Simulation summary

According to PBEsol ΔSCF on r2SCAN+rVV10 geometries, a surface Zr atom (bonded to 4 O, and to 2 O of the adsorbate; 0.8 Å below the adsorbate-free surface's top heavy atom) beside reacted acetylacetone (enol) (split into C5H7O2 (on Zr) and H (on O)) on clean monoclinic ZrO2(001) surface (surface coverage 0.93 nm⁻²) (remark: its lab check passed, but had no case like this; the surface is metastable, as it has a lower form; its calibration, in a metal, may not carry over; other products may be lower; less sure for a transition metal in a compound) has a core-level Zr 3d5/2 binding energy (from the vacuum level of the adsorbate-free surface, calibrated to one measured line) of 186.88 eV.